optB88-vdW//rev-vdW-DF2 gives the formation of CCHCHCC* and H* from CCHCHCHC* on the Al/Co-terminated CoAl(110) slab with Al preadsorbed at an areal density of 13.2 nm⁻² (cell cross-section 0.91 nm^2) (remark: the same calculation in rev-vdW-DF2 missed its lab check on clean surfaces' barriers; the surface itself rearranges) an activation energy from the adsorbed reactant of 1.38 eV, a reverse activation barrier from the separately adsorbed products of 1.07 eV and a transition-state energy relative to that on the clean surface, both referenced to the gas phase of 0.43 eV.
rev-vdW-DF2 gives the reaction Al(iPr-amd)(CH3)* → Al(iPr-amd)* + CH3* on Al-terminated NiAl(100) (iPr-amd: N,N'-diisopropylacetamidinate) (remark: this method puts whole depositions too far uphill) a ΔE_rxn (species adsorbed separately) of -0.02 eV.
LAK ΔSCF on r²SCAN geometries gives an In atom (neighbours O at 2.04, 2.14, 2.18, 2.21 and 2.45 Å; H at 1.87 Å; nearest metal In at 3.27 Å; 1.87 Å from the defect) at an O vacancy holding one H (charge -1; as H on metal; the missing O was bonded to 3 In; nearest metals In at 1.7 Å, In at 1.9 Å, In at 2.2 Å, In at 3.3 Å and In at 3.7 Å) in a-In₂O₃ (remark: not checked against measurements; a learned potential made the glass; the structure isn't a minimum in HSE06; it may ionize in a larger cell; metals trap two of the electrons, and in HSE06 such forms are almost never as stable as charge +1; without the cell's charged background, about 0.2 eV higher per unit of positive charge) a ΔBE(In 3d) relative to the In mean in the defect-free film of -0.46 eV.
r²SCAN predicts that an O vacancy near the interface of amorphous La2O3 on amorphous SiO2 (1.2 Å into the amorphous SiO2 from interface 1, total charge 0, reaction: Si-Si + H2O → Si-OH + H-Si) (remark: one path at one site in one model; a route with other bond changes is lower; the reactants have a lower arrangement; only H's modes are counted; not checked against measurements) has a zero-point energy contribution to the forward reaction barrier for hydrogen (¹H) of -0.167 eV, a ΔE_ZPE‡ (forward, D) of -0.118 eV, a change in reverse barrier height due to zero-point energy, H case of -0.084 eV, a ZPE(transition state) − ZPE(final state) for deuterium of -0.060 eV, a zero-point energy correction to the reaction energy, with hydrogen of -0.083 eV and a zero-point energy correction to the reaction energy, with deuterium of -0.058 eV.
r²SCAN predicts that an H atom (neighbours In at 1.82 Å (which has 5 O), Zn at 2.10 Å (4 O); nearest O at 2.61 and 2.80 Å) at an O vacancy holding one H (charge -1; as H on metal; the missing O was bonded to 1 In and 3 Zn; nearest metals Zn at 2.2 Å, Zn at 2.2 Å, Zn at 2.2 Å, In at 2.3 Å and Zn at 2.7 Å) in amorphous In-Zn-O with In:Zn = 1:1 (remark: such values missed their lab check, which had only other elements; a learned potential made the glass; it may ionize in a larger cell; metals trap two of the electrons, and in HSE06 such forms are almost never as stable as charge +1) has a ²H quadrupole coupling constant C_Q of 0.048 MHz and an electric-field-gradient (EFG) asymmetry η of 0.13.
harmonic transition-state theory on rev-vdW-DF2 gives the reaction SiH3Cl* → SiH2Cl* + H* on Si-terminated PtSi(011) (axes b < a < c) precovered with 3.8 CH2CHCH2 per nm² (cell cross-section 1.58 nm^2) (remark: this method missed its lab check on clean surfaces' barriers) a log10(k_1/s⁻¹), forward step, T = 200 °C of 3.6, a log10(k_1/s⁻¹), forward step, T = 300 °C of 4.9, a log10(k_1/s⁻¹), forward step, T = 400 °C of 5.9, a log10 of the backward rate constant in site⁻¹ s⁻¹ at 300 °C and unit coverages of 2.0 and a log10(reaction probability per collision from the gas) at 300 °C, site blocking by the layer ignored of -7.2.
HSE06 (partly with r²SCAN force constants) + T-matrix and Boltzmann transport predicts that Pb_In in zinc blende InAs (q = +1, defect density 1×10²⁰ cm⁻³, without phonon-carrier scattering) (remark: the same calculation in r2SCAN missed its lab check on dopants that give free carriers; the defect's scattering is probably a little low) has an avg. phonon-defect scattering rate (ΔIFC only, f = 0.5 THz) of 0.0038 ns⁻¹, an avg. phonon-defect scattering rate (ΔIFC only, f = 1 THz) of 0.11 ns⁻¹, an avg. phonon-defect scattering rate (ΔIFC only, f = 1.5 THz) of 4.3 ns⁻¹ and an avg. phonon-defect scattering rate (ΔIFC only, f = 2 THz) of 6.0 ns⁻¹.
r²SCAN predicts that P occupying a lattice site of Si with additional H near the interface between a film of HfO₂ and its Si(001) substrate (interface 1 (HfO₂ on the upper Si(001) face), 8.5 Å into the Si) (remark: one site in one model; the passivant doesn't stay bonded at the defect; the same calculation in HSE06 missed its lab check) has a thermodynamic charge-state transition energy (+2/0) from the top of the silicon valence band of 0.04 eV.
r²SCAN molecular dynamics gives one impact of a neutral 25 eV Ne atom on bare Cu(111) surface (normal incidence, impact parameters 0.71 and 1.90 Å to two top-layer Cu atoms, slab at 0 K, depth measured from the topmost host atom, positive inward) (remark: the pseudopotentials make the closest collision's repulsion too low; one trajectory, not a mean) a kinetic energy carried by the projectile 28.4 fs into the trajectory of 6.76 eV, a kinetic energy carried by the projectile 36.7 fs into the trajectory of 7.14 eV, a kinetic energy carried by the projectile 44.2 fs into the trajectory of 8.68 eV, a kinetic energy carried by the projectile 51.3 fs into the trajectory of 9.18 eV, a kinetic energy carried by the projectile 65 fs into the trajectory of 9.39 eV and a kinetic energy carried by the projectile 71.9 fs into the trajectory of 9.40 eV.
HSE06-D3(BJ)//r²SCAN+rVV10 gives the etch step (*NH)(*O)SiF2 + HF(g) → (*NH)SiF3 + *OH (HF breaking the Si-O back bond; once the site has reacted with 1 HF) on amorphous Si2N2O with 1.7 NH2, 3.4 OH and 3.4 NH per nm² (at the Si that starts bonded to F at 1.58, F at 1.60, O at 1.62 and N at 1.68 Å, whose 1.62 Å bond breaks, 1.18 nm² cell) (remark: its edge-sharing tetrahedra may be unusually reactive; one patch of a glass that a learned potential made; one site of one small amorphous model; the surface is metastable, as it has a lower form) a calculated gap between the highest occupied and lowest unoccupied levels of the thin slab with adsorbed products, including surface states of 5.25 eV.
rev-vdW-DF2 predicts that Si₂H₆* → SiH₃SiH₂* + H* on I-precovered, Si-terminated TaSi₂(101̄2) (6.5 I/nm²) (cell cross-section 1.53 nm^2) (remark: not checked against measurements; the surface itself rearranges; an adsorbed state may be short-lived; the search may have missed a lower arrangement of the layer) has a ΔE_rxn (species adsorbed separately) of 0.79 eV.
r²SCAN+rVV10//rev-vdW-DF2 predicts that the elementary step MoCl₄* → MoCl₃* + Cl* on B-covered Mo(321) with 16.2 preadsorbed B atoms per nm² (cell cross-section 1.11 nm^2) (remark: the same calculation in rev-vdW-DF2 missed its lab check on clean surfaces' barriers; the search may have missed a lower arrangement of the layer) has a transition-state energy referenced to the vapor-phase reactant of -3.46 eV and a transition-state energy relative to that on the clean surface, both referenced to the gas phase of 2.70 eV.
PBEsol ΔSCF on r²SCAN+rVV10 geometries gives a C atom (in C6H18N3Zr; bonded to 2 H, N and C; one of 2 alike) of the adsorbed product of the step N-Zr(NEtMe)3* + NH3 → N-Zr(NH2)(NEtMe)2* + HNEtMe (earlier: Zr(NEtMe)4 binds at N-H and loses NEtMe as HNEtMe) on β-Si₃N₄(0001) surface with 6.0 NH₂ and 6.0 NH groups per nm² (adsorbate coverage of 0.67 per nm²) (remark: its lab check passed, but had no case like this; the product may have lower forms) an E_B(C 1s) (adsorbate-free surface E_vac = 0, calibrated to one experimental line) of 289.27 eV.
r²SCAN+rVV10 predicts that a supported Fe_4 cluster on bare WC(0001), W-terminated (adsorption only, no surface reaction) (remark: this method missed its lab check) has an energy of the heaped or upright form relative to the flat-lying form of 1.76 eV.
r²SCAN predicts that an interfacial N dangling bond backed by two Si and one Ga, with H added, in Si₃N₄ on the polar faces of Al₀.₂₅Ga₀.₇₅N (1.3 Å into a-Si₃N₄ from interface 1, where Si₃N₄ meets the metal-polar (0001) face of Al₀.₂₅Ga₀.₇₅N) (remark: one site in one model; a lower structure may be missing; a form with H as a separate proton is probably lower; not checked against measurements) has an E_bind(H) referenced to H interstitial 5.7 Å deep in a-Si₃N₄, E_F = E_V of Al₀.₂₅Ga₀.₇₅N, positive for binding of 0.02 eV.
binary-encounter-Bethe (BEB) theory on G0W0 levels//ωB97X-D3(BJ) predicts that gaseous MoO2Cl(OMe) (name: chloro(methoxo)dioxomolybdenum) (remark: not checked against measurements) has a total electron-impact ionization cross section at 12 eV of 0.0376 Å², a total electron-impact ionization cross section at 15 eV of 1.28 Å², a total electron-impact ionization cross section at 20 eV of 4.41 Å², a total electron-impact ionization cross section at 30 eV of 9.10 Å², a total electron-impact ionization cross section at 50 eV of 13.4 Å² and a total electron-impact ionization cross section at 70 eV of 14.7 Å².
optB86b-vdW on r²SCAN geometries predicts that dissolved La in Pd₂Si (No. 189) (rich limits from the elemental reference phases or the onset of spontaneous vacancy formation, neglecting secondary compound phases) (remark: the same calculation in r2SCAN missed its lab check; this route is in doubt) has a Q (V_Pd mechanism, equilibrium, Pd-rich, from the most stable site) of 3.96 eV and an activation energy for Pd-vacancy-mediated diffusion at equilibrium under Si-rich conditions, referenced to the most stable site of 1.41 eV.
B3LYP-D4/C-PCM gives the third intermediate in the aqueous oxidation of the Si-Si bond of SiF3-SiF3 (a cluster model of silicon) by peracetic acid (3 further explicit waters, etchant at 1 mol/L, multistep oxidation; at this point: with the bond whole) a Si-Si bond distance (bond to the leaving group) of 2.363 Å.
HSE06 ΔSCF on r²SCAN+rVV10 geometries gives a C atom (in C7H11HfN; bonded to 3 H and N; one of 2 alike) of the adsorbed product of the step O-H* + O-Hf(C5H5)(NMe2)2* → (O)2Hf(C5H5)(NMe2)* + HNMe2 (earlier: HfCp(NMe2)3 binds at O-H and loses NMe2 as HNMe2) on (0001)-oriented hexagonal La₂O₃ with a hydroxylated surface carrying 10.0 OH sites per nm² (adsorbate coverage of 0.83 per nm²) (remark: its lab check passed, but had no case like this; one of several forms of this termination; the surface is metastable, as it has a lower form; the product may have lower forms; a little less sure, as it converged slowly) an E_B(C 1s) (adsorbate-free surface E_vac = 0, calibrated to one experimental line) of 289.87 eV.
optB88-vdW//rev-vdW-DF2 gives the reaction Si3H8* → SiH3SiH2SiH2* + H* on Si-terminated NbSi2(10-12) precovered with 7.8 CH3 per nm² (1.53 nm² cell) (remark: the same calculation in rev-vdW-DF2 missed its lab check on clean surfaces' barriers; the surface itself rearranges; may include a further rebuilding of the surface; getting through the layer probably has a higher barrier) a transition-state energy referenced to the vapor-phase reactant of -0.32 eV.
r²SCAN ΔSCF on r²SCAN+rVV10 geometries gives a Cl atom (in Cl3HMoO2; bonded to Mo) of the adsorbed product of the step O-MoCl4* + H2O2 → O-MoCl3(OOH)* + HCl (earlier: MoCl5 binds at O-H and loses Cl as HCl) on SiO₂(101) (α-cristobalite, single SiOH: 4.9 nm⁻²) (adsorbate coverage of 0.61 per nm²) (remark: its lab check passed, but had no case like this; the product may have lower forms) an E_B(Cl 2p3/2) (adsorbate-free surface E_vac = 0, calibrated to one experimental line) of 204.91 eV.
r²SCAN ΔSCF on r²SCAN+rVV10 geometries gives a surface O atom (bonded to 2 Hf, and to Ga of the adsorbate; 0.7 Å below the adsorbate-free surface's top heavy atom) beside the adsorbed product of the step O-H* + GaEt3 → O-GaEt2* + C2H6 on hydroxylated (1̄11) surface of monoclinic HfO₂ with 2.3 terminal and 2.3 bridging OH groups per nm² (adsorbate coverage of 0.76 per nm²) (remark: its lab check passed, but had no case like this; the product may have lower forms) an E_B(O 1s) (adsorbate-free surface E_vac = 0, calibrated to one experimental line) of 535.01 eV, an O 1s core-level shift with respect to the substrate line of -0.20 eV, an O 1s CLS in the initial-state approximation, relative to the substrate peak of -0.37 eV and an O 1s XPS shift due to final-state effects, measured from the substrate's own peak of 0.17 eV.
r²SCAN-D4/SMD//B3LYP-D4 gives the aqueous oxidation of the Si-P bond of SiH2(OH)-PH2 (a cluster model of phosphorus-doped silicon) by H2SO5 (explicit solvation +3 H2O, 1 M etchant, components pre-bound, alternative to the lowest path located, stepwise oxidation) (remark: this method missed its lab check) a maximum Gibbs energy rise from the reactants or any minimum to a later transition state at 25 °C of 43.3 kJ mol⁻¹.
LAK with a full core hole on r²SCAN geometries predicts that an O atom (neighbours Ga at 2.01 Å (which has 5 O), In at 2.12 Å (5 O), In at 2.12 Å (5 O), Zn at 2.15 Å (5 O)) in amorphous mixed oxide of indium, gallium and zinc in the atomic proportions 3:2:1 (sample 1, generated by quenching, no defect introduced, smeared by 1 eV, energy axis anchored to the peak position measured for ZnO) (remark: not checked against measurements; a learned potential made the glass) has an O K-edge absorption intensity at the top of peak 1 of 3 (as a cross section) of 1.08 Mb, an O K-edge absorption cross section at the 2nd of 3 peaks of 0.72 Mb and an O K-edge absorption cross section at the 3rd of 3 peaks of 0.66 Mb.
harmonic transition-state theory on optB88-vdW//rev-vdW-DF2 predicts that Ru(C₆H₆)* + O* ⟶ Ru* + cyclo[CH(O)CHCHCHCHCH]* over Ru(101̄1) (remark: the same calculation in rev-vdW-DF2 missed its lab check on barriers; an adsorbate's ring lies on the surface, and has nearly left its metal; the saddle is only one stage's, and another may be higher; DFT didn't follow the whole path) has a log10 of the forward rate coefficient in s⁻¹ per surface site at 200 °C, for unit coverages of the reactants of -10.0, a log10 of the forward rate coefficient in s⁻¹ per surface site at 300 °C, for unit coverages of the reactants of -5.9 and a log10 of the forward rate coefficient in s⁻¹ per surface site at 400 °C, for unit coverages of the reactants of -3.0.
HSE06 gives the Li_Ga–Ti_Ga pair in monoclinic Ga₂O₃ (charge +1, spin 1, on the Ga site with 4 O at a mean 1.84 Å and the Ga site with 6 O at a mean 2.00 Å, about C1 symmetry, nucleus: O with 3 Ga at 1.85 to 2.01 Å, 2.48 Å from the atom with the most spin) an isotropic hyperfine parameter a for ¹⁷O of -18.0 MHz, an A_dip(¹⁷O) (A∥ = A_iso + 2A_dip) of -12.3 MHz, a quadrupolar coupling constant χ of oxygen-17 of 3.25 MHz, an EFG asymmetry (V_xx − V_yy)/V_zz of 0.11, a net spin within the atom's Voronoi cell of 0.139 electrons and a net s-electron spin within the atom's projector augmented-wave sphere of 0.005 electrons.
r²SCAN predicts that an O atom (bonded to 3 Ga; 3.34 Å from the defect) at an O vacancy holding one H (charge -1; as H on metal; the missing O was bonded to 2 Ga and 2 Zn; nearest metals Ga at 1.6 Å, Ga at 2.1 Å, Zn at 2.4 Å, Zn at 3.3 Å and Zn at 3.4 Å) in amorphous Ga-Zn-O with Ga:Zn = 2:1 (remark: not checked against measurements; a learned potential made the glass; metals trap two of the electrons; includes a lasting rearrangement of the glass; without the cell's charged background, about 0.2 eV higher per unit of positive charge; with the core hole its sign may differ) has an initial-state O 1s core-level binding energy shift relative to the O average in the defect-free film of -0.22 eV and an initial-state contribution to the O 1s binding energy shift, referenced to the same atom with no defect present of 0.01 eV.
HSE06 (relaxed in HSE06) + transition-state theory with r²SCAN prefactors gives interstitial H in amorphous InGaZnO4 (168-atom sample no. 8) (remark: a learned potential made the glass; the activation energy is too high, to judge by measurements; corrected for the glass's own relaxation) a log10 of the defect diffusivity in cm²/s, charge +1, 100 °C of -18.9 and a log10 of the defect diffusivity in cm²/s, charge +1, 200 °C of -15.3.
r²SCAN+rVV10//rev-vdW-DF2 gives AlCpI2 adsorbed on Al-terminated D023-ZrAl3(110) (remark: the same calculation in rev-vdW-DF2 missed its lab check; some starts fell apart, so it may be short-lived) a chemisorption or physisorption energy (negative if bound) of -2.43 eV and an energy of formation from Al(s), CH₄(g), HI(g) and H₂(g) of 2.02 eV.
LAK on r²SCAN geometries gives heavily Mn-doped 4H-SiC (P6_3mc) with 6.25% substitution on the C sublattice (3.0×10²¹ cm⁻³) (ordered neutral dopants, h site next to 4 Si, undoped-host r2SCAN lattice, site symmetry Cs, no SOC) (remark: not checked against measurements; another form is close in energy, and other methods may prefer it) a calculated E − E_VBM of the second-lowest minority-spin impurity band in the gap, band average of 0.89 eV, a calculated minimum of the second-lowest minority-spin dopant-induced band in the gap relative to the valence band maximum of 0.57 eV, a calculated second-lowest minority-spin in-gap impurity band, top above E_VBM of 1.34 eV, an electron occupancy of the next-to-lowest minority-spin impurity band in the gap of 100 %, a share of the second-lowest minority-spin impurity band in the gap residing on Mn of 58 % and a share of the second-lowest minority-spin intragap impurity band carried by the host atoms adjacent to the Mn dopant of 18 %.
r²SCAN on rescaled PBEsol geometries gives an additional O atom in a-VN (begun with parallel moments, in one cell, at the highest saddle of the easiest endless path, with nearby atoms V 1.85, V 1.94, V 1.98, V 2.13, V 2.17 Å away, without zero-point energy) (remark: not checked against measurements; this functional tends to overestimate metals' moments; a most stable site has a host atom moved to another place, and a lower one may have been missed; for H in metallic glasses such barriers are mostly above the measured ones; a learned potential made the glass) an E_a,diff of 3.43 eV.
r²SCAN predicts that an O atom (bonded to 1 In and 2 Ga; 3.54 Å from the defect) at interstitial H (charge +1; as a hydroxyl; nearest metals Ga at 2.4 Å, Ga at 2.6 Å, Ga at 2.9 Å, Ga at 2.9 Å and In at 3.1 Å) in amorphous In-Ga-O with In:Ga = 1:5 (remark: such values missed their lab check; a learned potential made the glass; includes a lasting rearrangement of the glass) has a ¹⁷O C_Q of 2.24 MHz and an electric-field-gradient (EFG) asymmetry η of 0.79.